Calculated properties

DFT (PBE) gives AlMo (R$\bar{3}$m) (using the TiAl cell parameters) a mean nearest-neighbour distance of 2.867 Å and a mean Mo-site bond distance (CN = 12) of 2.875 Å.
rev-vdW-DF2 gives Bi$_{4}$GeTe$_{7}$ (P$\bar{3}$m1) (shear strain of +2.25% between the [11$\bar{2}$0] and [1$\bar{1}$00] directions) a mean nearest-neighbour distance of 3.070 Å, a minimum first-shell coordination distance d$_{min}$ of Ge of 3.007 Å and a first-shell Ge bond distance (max.) of 3.042 Å.
PBE+D3(BJ) predicts that ordered AlSe$_{0.5}$S$_{0.5}$ (P$\bar{6}$m2) ((0001)-plane biaxial strain: -3.6%, cell clamped out of plane) has a mean nearest-neighbour distance of 2.344 Å, a minimum first-shell coordination distance d$_{min}$ of S of 2.297 Å and a first-shell S bond distance (max.) of 2.297 Å.
DFT (PBE) predicts that a two-dimensional structure of zinc chloride (ε$_{biax}$ = +1% in plane) has a mean nearest-neighbour distance of 2.498 Å, a thickness d from the bottommost to the topmost atom of 2.715 Å, a minimum first-shell coordination distance d$_{min}$ of Zn of 2.498 Å and a first-shell Zn bond distance (max.) of 2.498 Å.
DFT (PBEsol) gives Cd$_{2}$MnTe$_{4}$Zn (Cm) ([100] axis strained by +3%, remaining dimensions unchanged) a mean nearest-neighbour distance of 2.721 Å, a minimum first-shell coordination distance d$_{min}$ of Mn of 2.708 Å and a first-shell Mn bond distance (max.) of 2.746 Å.
DFT (PBE) predicts that AgAu$_{2}$Sn (F$\bar{4}$3m) (using the AgPd$_{2}$Sn cell parameters) has a mean nearest-neighbour distance of 2.823 Å and a mean Au-site bond distance (CN = 8) of 2.823 Å.
DFT (r2SCAN) gives Cu$_{3}$Ni$_{2}$ (C2/m) ([100] axis strained by -3%, remaining dimensions unchanged) a mean nearest-neighbour distance of 2.421 Å, a minimum first-shell coordination distance d$_{min}$ of Ni of 2.424 Å and a first-shell Ni bond distance (max.) of 2.507 Å.
DFT (PBE) gives a sheet of WMoTe4 (-1.2% biaxial strain in its plane) a mean nearest-neighbour distance of 2.732 Å, a thickness d from the bottommost to the topmost atom of 3.662 Å, a minimum first-shell coordination distance d$_{min}$ of Te of 2.731 Å and a first-shell Te bond distance (max.) of 2.735 Å.
DFT (PBEsol) gives ordered Sn$_{0.1}$Si$_{0.4}$Ge$_{0.5}$ (R3m) ([0001] axis strained by +1.6%, remaining dimensions unchanged) a mean nearest-neighbour distance of 2.435 Å, a minimum first-shell coordination distance d$_{min}$ of Sn of 2.554 Å and a first-shell Sn bond distance (max.) of 2.667 Å.
DFT (r2SCAN) gives HfMo$_{2}$Si$_{2}$Zr (Pmc2$_{1}$) ((001)-plane biaxial strain: +1.6%, cell clamped out of plane) a mean nearest-neighbour distance of 2.616 Å, a minimum first-shell coordination distance d$_{min}$ of Mo of 2.541 Å and a first-shell Mo bond distance (max.) of 2.763 Å.
DFT (PBEsol) predicts that CoNiSi$_{4}$ (P4/nmm) (shear strain of +3.6% between the [001] and [100] directions) has a mean nearest-neighbour distance of 2.283 Å, a minimum first-shell coordination distance d$_{min}$ of Ni of 2.290 Å and a first-shell Ni bond distance (max.) of 2.376 Å.
rev-vdW-DF2 predicts that AlGa$_{3}$N$_{3}$Sb (P3m1) ((0001)-plane biaxial strain: +3%, cell clamped out of plane) has a mean nearest-neighbour distance of 2.061 Å, a minimum first-shell coordination distance d$_{min}$ of Al of 1.902 Å and a first-shell Al bond distance (max.) of 1.960 Å.
DFT (r2SCAN) predicts that AuIn$_{4}$ (Ccce) ((010)-plane biaxial strain: +2%, cell clamped out of plane) has a mean nearest-neighbour distance of 2.888 Å, a minimum first-shell coordination distance d$_{min}$ of Au of 2.888 Å and a first-shell Au bond distance (max.) of 2.895 Å.
DFT (PBE) predicts that Ga3Al2P2Sb3 (R3m) (on the lattice of Ga3Al2As2Sb3) has a mean nearest-neighbour distance of 2.551 Å and a mean P-site bond distance (CN = 4) of 2.522 Å.
DFT (PBE) gives Cu$_{2}$O$_{2}$Pb (C2/c) (shear strain of +6.75% between the [100] and [010] directions) a mean nearest-neighbour distance of 1.954 Å, a minimum first-shell coordination distance d$_{min}$ of Pb of 2.311 Å and a first-shell Pb bond distance (max.) of 2.556 Å.
DFT (PBE) predicts that W5Co3Pt2 (P4/mmm) (+3% shear strain between [001] and [100]) has a mean nearest-neighbour distance of 2.626 Å, a minimum first-shell coordination distance d$_{min}$ of Co of 2.580 Å and a first-shell Co bond distance (max.) of 2.713 Å.
DFT (r2SCAN) gives Ba2SrTi3O9 (Cmmm) (+2.4% uniaxial strain along [100], other dimensions held) a mean nearest-neighbour distance of 2.154 Å, a minimum first-shell coordination distance d$_{min}$ of Ti of 1.984 Å and a first-shell Ti bond distance (max.) of 2.034 Å.
PBE+D3(BJ) gives Ga$_{2}$In$_{2}$SSe$_{3}$ (P3m1) ((0001)-plane biaxial strain: +2%, cell clamped out of plane) a mean nearest-neighbour distance of 2.562 Å, a minimum first-shell coordination distance d$_{min}$ of Se of 2.528 Å and a first-shell Se bond distance (max.) of 2.636 Å.
DFT (r2SCAN) predicts that strontium metavanadate (Fm$\bar{3}$m) (using the CaV$_{2}$O$_{6}$ cell parameters) has a mean nearest-neighbour distance of 1.937 Å and a mean Sr-site bond distance (CN = 12) of 2.619 Å.
DFT (PBE) predicts that Al$_{3}$NO$_{3}$ (R$\bar{3}$m) (using the Ga$_{3}$NO$_{3}$ cell parameters) has a mean nearest-neighbour distance of 1.950 Å and an average distance from the Al site to its first coordination shell of 2.018 Å.
PBE+D3(BJ) gives CdZnCl4 (C2/m) (+4.5% shear strain between [010] and [001]) a mean nearest-neighbour distance of 2.491 Å, a minimum first-shell coordination distance d$_{min}$ of Cd of 2.590 Å and a first-shell Cd bond distance (max.) of 2.665 Å.
DFT (PBE) predicts that L12 Pd3Pt (Pm-3m) (on the lattice of Pd3Fe) has a mean nearest-neighbour distance of 2.749 Å and a mean Pt-site bond distance (CN = 12) of 2.749 Å.
DFT (LDA) predicts that Al$_{2}$N$_{4}$ScY (P2/m) ((001)-plane biaxial strain: -1.5%, cell clamped out of plane) has a mean nearest-neighbour distance of 2.104 Å, a minimum first-shell coordination distance d$_{min}$ of N of 2.052 Å and a first-shell N bond distance (max.) of 2.264 Å.
DFT (PBE) predicts that AgLi (Pm$\bar{3}$m) (using the AgMg cell parameters) has a mean nearest-neighbour distance of 2.886 Å and a mean Li-site bond distance (CN = 8) of 2.886 Å.
DFT (PBE) gives a two-dimensional structure of germanium selenide a mean nearest-neighbour distance of 2.540 Å, a thickness d from the bottommost to the topmost atom of 2.599 Å, a lattice parameter a of 3.976 Å, a unit cell dimension b of 4.283 Å and a mean Se-site bond distance (CN = 3) of 2.620 Å.
DFT (r2SCAN) gives a sheet of GaTe (on the lattice of GaSe) a mean nearest-neighbour distance of 2.502 Å, a thickness d from the bottommost to the topmost atom of 5.212 Å and a mean Te-site bond distance (CN = 3) of 2.586 Å.
DFT (PBEsol) predicts that Ruddlesden–Popper Li$_{2}$Nb$_{2}$O$_{7}$Sr (I4/mmm) ((001)-plane biaxial strain: +3%, cell clamped out of plane) has a mean nearest-neighbour distance of 2.057 Å, a minimum first-shell coordination distance d$_{min}$ of Sr of 2.774 Å and a first-shell Sr bond distance (max.) of 2.875 Å.
DFT (PBEsol) predicts that HfPtSi (Pnma) ((001)-plane biaxial strain: +1.5%, cell clamped out of plane) has a mean nearest-neighbour distance of 2.566 Å, a minimum first-shell coordination distance d$_{min}$ of Pt of 2.477 Å and a first-shell Pt bond distance (max.) of 3.101 Å.
DFT (PBE) gives In8As5Sb3 (Pm) (+3% biaxial strain in the (100) plane, other dimensions held) a mean nearest-neighbour distance of 2.758 Å, a minimum first-shell coordination distance d$_{min}$ of In of 2.701 Å and a first-shell In bond distance (max.) of 2.926 Å.
DFT (PBE) predicts that ordered CdSe$_{0.5}$S$_{0.5}$ (P$\bar{4}$m2) ((001)-plane biaxial strain: +1.5%, cell clamped out of plane) has a mean nearest-neighbour distance of 2.626 Å, a minimum first-shell coordination distance d$_{min}$ of Se of 2.687 Å and a first-shell Se bond distance (max.) of 2.687 Å.
DFT (r2SCAN) gives LiAg2Sn (Fm-3m) (on the lattice of LiPd2Sn) a mean nearest-neighbour distance of 2.727 Å and a mean Ag-site bond distance (CN = 8) of 2.727 Å.
DFT (PBE) gives AgAl$_{10}$CuNb$_{2}$Ta$_{2}$ (I4/mmm) ((001)-plane biaxial strain: +3%, cell clamped out of plane) a mean nearest-neighbour distance of 2.806 Å, a minimum first-shell coordination distance d$_{min}$ of Nb of 2.823 Å and a first-shell Nb bond distance (max.) of 3.014 Å.